Compound; Symmetry; System; Method; Remark; Result; experimental value
monoclinic LaThPt₄Si₄; C2/m, No. 12; aluminum atom occupying a silicon lattice site (site 2 of 2), 1 out of 12; MS-PBEl; doubtful: the cells may differ in a second way, such as a distortion that only some of them made, so their differences needn't come from the stated change; electronic DOS in a window of about ±0.4 eV centered on the Fermi energy 0.453 states/eV per atom; -
tetragonal ScZrZn₂; P4/mmm, No. 123; (110) surface plane, 11.5-Å-thick slab; HSE; -; computed band gap Eg 0.00 eV; -
orthorhombic copper indium disulfide (CuInS₂); Pna2₁, No. 33; (010) surface plane, 11.6-Å-thick slab; HISS; -; conduction band minimum below the vacuum level 4.03 eV; CuInS2 (chalcopyrite, I-42d): electron affinity 4.04 eV
BaIrRhO6; P312; neutral F interstitial, 27-atom cell, from the pure elements; GGA-PBEsol; -; formation energy E_f -1.00 eV; -
rhombohedral Sc₂Co₃Al; R-3m, No. 166; cadmium atom occupying an aluminum lattice site, 1 out of 4; MACE-MPA-0 (machine-learned potential); -; substitutional energy 1.78 eV; -
Mg2Ir5B2As; P4/mbm; F substituting for B, 1 in 12; rev-vdW-DF2; -; electronic DOS in a window of about ±0.4 eV centered on the Fermi energy 0.310 states/eV per atom; -
trigonal Ti₂AgAl₃; P3m1, No. 156; -; BEEF-vdW; -; electronic DOS in a window of about ±0.4 eV centered on the Fermi energy 0.731 states/eV per atom; -
monoclinic Ge₂Si₅C; Cm, No. 8; boron atom occupying a silicon lattice site (site 4 of 5), 1 out of 30; GGA-PBEsol; -; electronic DOS in a window of about ±0.4 eV centered on the Fermi energy 0.118 states/eV per atom; -
tetragonal Ni₉GeSb₂; P4/mmm, No. 123; -; GGA-PBEsol; -; "elastic constant C33 289.0 GPa; elastic constant C44 90.51 GPa; VRH Poisson's ratio 0.322"; -
SiP2O7; P21/c; Bi substituting for Si, 1 in 4; r²SCAN; -; "total spin magnetic moment of the cell 1 Bohr magnetons; largest local magnetic moment (spin contribution) 0.191 Bohr magnetons"; -
Y2PTe; R-3m; (11-20) surface, 8.1 Å film; DFT-LDA; -; electronic DOS in a window of about ±0.2 eV centered on the Fermi energy 0.522 states/eV per atom; -
orthorhombic CoGa₂Al₆; Immm, No. 71; -; GGA-PBEsol; -; compression modulus 86 GPa; -